Simulation summary

Calculations on Ba₁₂Pd₆Ag in Im3̄ with r²SCAN yield an occupation n_5p per Ba atom of 6.0, an occupied Ba 5p band centre relative to E_F of -14.31 eV, an occupation n_4d per Pd atom of 9.7, an occupied Pd 4d band centre relative to E_F of -2.74 eV, an occupation n_4d per Ag atom of 10 and an occupied Ag 4d band centre relative to E_F of -4.24 eV. With r²SCAN, we obtain for CaIrIn2Al2 in Pmma an average Bader volume per Ca atom of 14.7 Å3, an average Bader volume per Ir atom of 34.1 Å3, an average Bader volume per In atom of 26.4 Å3 and an average Bader volume per Al atom of 11.1 Å3. With r²SCAN, we obtain for L12 VPd₃ an ε_1 at 633 nm of -3.0 and a dielectric loss factor ε″ at 633 nm wavelength of 28. With r²SCAN, we obtain for ordered YIn₁.₅Al₁.₅ in Pmmm an atomic volume of 21.8 A^3/atom. With r²SCAN, we obtain for ordered Hf₀.₅Ti₂.₅Mn₂ in P4/mmm a ρλ product along the least favorable axis of 31.8 ×10⁻¹⁶ Ω m² and a spin polarization of the current of -23 %. Calculations on Fe₄O₂(O₃)(AsO₄)₃(O₂)₂ in Cmm2 with HSE06 yield a theoretical lowest direct bandgap of 2.75 eV. With r²SCAN, we obtain for YScO₃ (yttrium scandate) in R3̄ an average Y Bader charge of 2.20 e, an average Sc Bader charge of 2.10 e and an average O Bader charge of -1.43 e. With r2SCAN+rVV10, we obtain for BiInS₂ in R3̄m a modulus of elasticity in shear of 22.8 GPa, a modulus of elasticity of 57.9 GPa, a Poisson ratio (ν) of 0.27, a theoretical density of 6.30 g/cc, a bulk modulus of 40.2 GPa and a universal anisotropic index of 2.9. Calculations on Sr₂MgGa₇ in P4̄m2 with r²SCAN (remark: metallic, and in good metals electrons carry most of the heat) yield a bulk modulus divided by modulus of rigidity of 1.54, a longitudinal speed of sound of 4.37 km/s, a v_t of 2.58 km/s, a v_m of 2.86 km/s, a Debye temp. of 306 K and a κ_L,min of 0.69 W m-1 K-1. Calculations on ordered NiSn₀.₅Ge₀.₅ in P6̄m2 with r²SCAN yield an Im ε_inter at ħω = 3 eV of 12 and an Im ε_inter at ħω = 5 eV of 8.6. With r2SCAN+SOC, we obtain for Tl2Bi2SnS6 in P-31m a hole-band spin splitting of 0.00 meV, a valence-band spin-splitting coefficient α of 0.00 eV Å, a conduction band spin-splitting energy of 0.00 meV and a SOC-induced spin-splitting parameter α (conduction band) of 0.00 eV Å. With r²SCAN, we obtain for Ca6Ag16P in Im-3m an occupation n_4d per Ag atom of 9.9, an occupied Ag 4d band centre relative to E_F of -4.97 eV, an occupation n_3p per P atom of 5.0 and an occupied P 3p band centre relative to E_F of -2.55 eV. With r2SCAN+rVV10, we obtain for Mg₂In₂Se₅ in P3̄m1 an n-type DOS effective mass of 0.15 m0, a N_c at 300 K of 1.4e+18 cm⁻³, an energy separation to the next conduction band of 0.94 eV, a hole effective mass of 2.0 m0, a m*_DOS,h of 5.9 m0 and a N_V (300 K) of 3.6e+20 cm⁻³. With r²SCAN, we obtain for Mg₄Pd₂Ag₃ in P3̄m1 a ρλ product along the least favorable axis of 9.72 ×10⁻¹⁶ Ω m². Calculations on ordered CuIn₀.₅Al₀.₅SeS in P1 with r²SCAN yield an average Cu Bader charge of 0.48 e, an average In Bader charge of 1.22 e, an average Al Bader charge of 2.27 e, an average Se Bader charge of -1.05 e and an average S Bader charge of -1.18 e. With r²SCAN, we obtain for BaBiF₅ in Pbcm a ΔE_hull of 49 meV per atom, a cohesive energy per atom of 4.52 eV per atom, a theoretical density of 5.86 g/cc and a SOC-corrected formation energy of -3.203 eV per atom. Calculations on Ca₆Pt₃Ag in P2₁/m with r²SCAN yield a ρλ product along the least favorable axis of 51.2 ×10⁻¹⁶ Ω m². Calculations on GdRu₂SiP in I4mm with r²SCAN yield an ω_p of 4.22 eV, a √⟨v_F²⟩ of 5.86 ×10⁵ m/s, a ρ_0 × λ of 16.9 ×10⁻¹⁶ Ω m², a plasma frequency along the direction where it is lowest of 3.62 eV, a maximum plasma frequency of 5.22 eV and a ρλ along the most favorable axis of 11.3 ×10⁻¹⁶ Ω m². With r2SCAN+rVV10, we obtain for Cs₂PaS₃ in C2/m a largest magnetic moment from the spin density integrated over an atomic sphere of 0.95 Bohr magnetons. Calculations on BiMnF₅ in C2/c with HSE06 yield a largest magnitude of the magnetisation integrated over one Mn-centred atomic sphere of 4.29 Bohr magnetons. With r²SCAN, we obtain for La₅AuIn₄ in P4/mmm a bulk modulus of 52 GPa. With r²SCAN, we obtain for Pd₂IrS₂ in Ibam an occupation n_5d per Ir atom of 7.7, an occupied Ir 5d band centre relative to E_F of -4.20 eV, an occupation n_4d per Pd atom of 9.2, an occupied Pd 4d band centre relative to E_F of -3.03 eV, an occupation n_3p per S atom of 4.3 and an occupied S 3p band centre relative to E_F of -5.86 eV. Calculations on Cu₂AsSe₂S in Cmc2₁ with r²SCAN yield a σ_abs/V for a small spherical nanoparticle in water at λ = 400–700 nm of 9.8 μm²/μm³ and a σ_abs/V for a small spherical nanoparticle in water at λ = 700–1350 nm of 8.1 μm²/μm³. With HSE06, we obtain for LaAuSnS in R3̄m a theoretical band gap including spin-orbit coupling of 0.00 eV. Calculations on Zn₂SnF₆ in P3̄1m with r²SCAN yield an n-type DOS effective mass of 0.56 m0, a N_c at 300 K of 1e+19 cm⁻³, an energy separation to the next conduction band of 2.11 eV, a hole effective mass of 1.2 m0, a m*_DOS,h of 1.8 m0 and a N_V (300 K) of 6.2e+19 cm⁻³. Calculations on Ca10(PO4)6S in P-3 with r²SCAN yield an electron effective mass of 0.96 m0. Calculations on YbAmO₄ in R3̄m with r²SCAN yield a partial DOS of Yb 5d states at E_F per eV and Yb atom of 0.013, a partial DOS of Yb 4f states at E_F per eV and Yb atom of 0.065, a partial DOS of Am 6d states at E_F per eV and Am atom of 0.012, a partial DOS of Am 5f states at E_F per eV and Am atom of 0.86 and a partial DOS of O 2p states at E_F per eV and O atom of 0.16. With r²SCAN, we obtain for Y₃Mg₃NiPt₂ in P6̄2m a partial DOS of Y 4d states at E_F per eV and Y atom of 1.32, a partial DOS of Ni 3d states at E_F per eV and Ni atom of 0.56 and a partial DOS of Pt 5d states at E_F per eV and Pt atom of 0.17. With r2SCAN+rVV10, we obtain for NaSn₂Sb₂ in R3̄m an intensity reflection coefficient at 450 nm of 55 %, an intensity reflection coefficient at 550 nm of 44 %, an intensity reflection coefficient at 633 nm of 47 % and an intensity reflection coefficient at 650 nm of 46 %. With HSE06, we obtain for Mn₇F₁₆ in R3̄ a theoretical energy gap of 1.89 eV. Calculations on Pd₇Cu₂Au₃ in Fmmm with r²SCAN yield a partial DOS of Pd 4d states at E_F per eV and Pd atom of 0.80, a partial DOS of Cu 3d states at E_F per eV and Cu atom of 0.14 and a partial DOS of Au 5d states at E_F per eV and Au atom of 0.18. Calculations on Cs2Ti(IO3)6 in R-3 with r²SCAN yield a theoretical lowest direct bandgap of 3.16 eV and a theoretical band gap including spin-orbit coupling of 3.05 eV.